First-principles data

## AlN(10-10), with one NH2 on each top Al and one H on each top N, band of the bend of NH bonded to three Al (2 modes per cell) at the reacting site after the step N-H* + Hf(NEtMe)4 → N-Hf(NEtMe)3* + HNEtMe, 0.9 nm² cell
DFT-PBEsol results
remark: not checked against measurements; the product may have lower forms; rough, from few k-points
in-plane infrared intensity I_x + I_y per cell: 460 km/mol

## m-ZrO2(-111), clean surface, ligand transfer O* + Hacnac → O-H* + acnac* (acnac = 4-iminopent-2-en-2-olate), which hands acnac to a top Zr atom (originally bonded to 6 O), surface unit cell of 1.33 nm²
ωB97M-V//r2SCAN+rVV10 results
remark: not checked against measurements
E_ads before reaction (negative = bound): -2.20 eV
energy of the product relative to the separated reactants: -2.32 eV
reaction energy (from the separated reactants to the product, in the surface's lowest form found): -2.55 eV

## Si(001)-(2×1):H with rebonded SB steps, reaction SiCl2(g) + H* → SiHCl2* (insertion in a surface bond) at a surface Si atom that is rebonded to a step, surface cell area 4.73 nm²
HSE06-D3(BJ)//r2SCAN+rVV10 results
remark: not checked against measurements
activation barrier relative to the adsorbed state: 0.82 eV
TS energy vs. separated reactants: -0.18 eV
E_a,rev: 2.04 eV
energetic span of the reaction path (largest rise from any state to a later one): 0.82 eV

## interstitial hydrogen in amorphous Ga2O3, 180-atom supercell, sample 7, E_F at the CBM, referenced to ½H2
hybrid DFT (HSE06) results
remark: a learned potential made the glass; the activation energy is too high, to judge by measurements
combined formation (lowest) and long-range migration energy, E_f + E_b, in the +1 charge state: 1.06 eV

## H_i in a-In-Ga-O (In:Ga = 2:1)
HSE06 (relaxed in HSE06) results
remark: a learned potential made the glass; not checked against measurements; leaves out levels buried in the valence band; some of its traps are shallow in r2SCAN, and may ionise in a larger cell
standard deviation over sites of the filled Kohn-Sham defect level (charge -1, as a hydroxyl beside two trapped electrons): 0.33 eV

## β-Si3N4(0001) surface with 6.0 NH2/nm² and 6.0 NH/nm², reaction N-Zr(C5H5)(NMe2)2* + NH3 → N-Zr(C5H5)(NH2)(NMe2)* + HNMe2 (co-reactant's ligand exchange; following N-H* + ZrCp(NMe2)3 → N-Zr(C5H5)(NMe2)2* + HNMe2; the grafted Zr is bonded to one NH of the surface), surface cell area 1.50 nm²
RPBE//r2SCAN+rVV10 results
remark: r2SCAN+rVV10 missed its lab check on barriers
activation barrier relative to the adsorbed state: 0.68 eV
TS energy vs. separated reactants: 0.98 eV
E_a,rev (from adsorbed products): 0.37 eV
maximum uphill energy along the full pathway through desorption, from any state to any later one: 0.98 eV

## a-In–Ga–Zn–O with cation ratio In:Ga:Zn = 2:1:1, O atom (bonded to 3 In and 1 Zn; 3.18 Å from the defect) at an O vacancy (charge +2; the missing O was bonded to 3 In and 1 Zn; nearest metals In at 2.2 Å, In at 2.6 Å, Zn at 2.7 Å, In at 2.7 Å and In at 3.3 Å)
DFT (r2SCAN) results
remark: such values missed their lab check; a learned potential made the glass; includes a lasting rearrangement of the glass
¹⁷O NMR quadrupolar coupling parameter C_Q: 2.80 MHz
EFG asymmetry parameter η: 0.51

## amorphous Al2O3 with an amorphous ZrO2 overlayer, O atom (bonded to 3 Al at 1.73 to 1.90 Å; 2.2 Å from the defect's centre; 2.0 Å into the amorphous Al2O3 from the interface) at interstitial H (charge -1; 2.0 Å into the amorphous Al2O3 from the interface) in a stack
hybrid DFT (HSE06) results
remark: one small model of the interface; includes a wider rearrangement of the stack
q_O (IAO, ground state): -0.90 e

## amorphous InGaZnO4 (cooled at 3 K/ps), In atom (bonded to 5 O and 1 H; to 5 O without the defect; 2.13 Å from the defect) at interstitial H (charge -1; as H on metal; nearest metals Ga at 1.6 Å, In at 2.1 Å, Zn at 2.6 Å, Zn at 3.2 Å and Zn at 3.3 Å)
DFT (r2SCAN) results
remark: not checked against measurements; a learned potential made the glass; usually not the lowest form at this charge; includes a lasting rearrangement of the glass; without the cell's charged background, about 0.2 eV higher per unit of positive charge; with the core hole its sign may differ
initial-state In 1s core-level shift (CLS) from the mean In binding energy in the defect-free film: 0.75 eV
In 1s binding energy shift in the initial-state approximation, relative to the same atom without the defect: 0.60 eV

## interstitial molecular N2 in amorphous In-Ga-Zn-O with In:Ga:Zn of 5:1:3, E_F = E_CBM, with respect to N2(g)
HSE06 (relaxed in HSE06) results
remark: a learned potential made the glass; not checked against measurements; without dispersion
std. dev. of E_form over sites bordering voids at charge 0: 0.56 eV

## Cu (111), bare, tetrakis(ethylmethylamido)hafnium adsorbed, 1.48 nm² surface unit cell
RPBE//r2SCAN+rVV10 results
remark: not checked against measurements
molecular E_ads, negative for exothermic adsorption: 1.61 eV

## the reaction CpH* → (Cp)* + H* on Mo(111)
optB88-vdW//rev-vdW-DF2 results
remark: the same calculation in rev-vdW-DF2 missed its lab check
forward activation barrier from the adsorbed reactant: 0.51 eV
energy of the activated complex relative to the reactant in the gas phase: -1.72 eV